Simulation summary

Task: estimate the MEAM (force field) result for the (100) surface of V7Pt in I4/mmm (4.2 Å film).
Answer: surface energy 2.5 J/m2

Q: What does r2SCAN give for CoNi4 in I4/m?
A: The density of states within about 0.2 eV of the Fermi level is 1.140 states/eV per atom, the spin polarisation near the Fermi level is -76.00 % and the largest spin moment on one atom is 2.005 μB.

Task: estimate the PBEsol result for the (11-20) surface of LaOH in R-3m (8.0 Å film).
Answer: surface energy 0.9 J/m2

Task: estimate the r2SCANh result for HgRhF6 in R-3.
Answer: computed gap between filled and empty levels 1.447 eV and largest spin moment on one atom 0.677 μB

Q: What does r2SCAN+D3(BJ) give for arsenic substituting for tellurium in MgTe in R-3m, no. 166 (1 in 14)?
A: The substitution energy is 1.9 eV.

Task: estimate the r2SCAN+D3(BJ) result for a sheet of NbS2F2 in P-1 (1 layer).
Answer: cleavage energy 0.3 J/m2

Q: What does HSE06 give for Au₂Co₂NiPt₃ in P-1, no. 2?
A: The density of states within about 0.4 eV of the Fermi level is 0.306 states/eV per atom, the spin polarisation near the Fermi level is -19.55 % and the largest spin moment on one atom is 2.287 μB.

Q: What does SCAN+rVV10 give for C₂TaV₂ in R-3m, no. 166?
A: The density of states within about 0.4 eV of the Fermi level is 0.506 states/eV per atom.

Task: estimate the r2SCAN result for a neutral K vacancy (next to 6 K and 4 Tl) in KTl in Cmce (24-atom cell).
Answer: net spin moment of the cell 1 μB and largest spin moment on one atom 0.050 μB

Task: estimate the LDA result for CaSc2Zn9 in C2/m.
Answer: density of states within about 0.4 eV of the Fermi level 0.598 states/eV per atom

Q: What does r2SCAN give for neutral iridium on the aluminum site in Al₃GeIrSnY₃ in P3, no. 143 (27-atom cell)?
A: The density of states within about 0.4 eV of the Fermi level is 0.313 states/eV per atom.

Q: What does HSE06+D3 give for a sheet of HfSeH2 in R-3m (2 layers)?
A: The mean electron effective mass is 0.63 m_e.